Computed values

Crystal; Symmetry; Functional; Eg (r2SCAN+SOC) [eV]
C16H12FNO5S; P-1; r2SCAN + SOC; 3.63